Simulation summary

crystal	system	theory	Ca-I distance (center to ligand) [Å]	I-Ca-I angle [degrees]
gaseous CaI2	name: calcium diiodide	ωB97X-D3(BJ)	2.781	180